Computed values

La2FeCoO6 (space group R-3), -2.25% uniaxial strain along [0001], other dimensions held; HSE06; largest spin moment on one atom 4.121 μB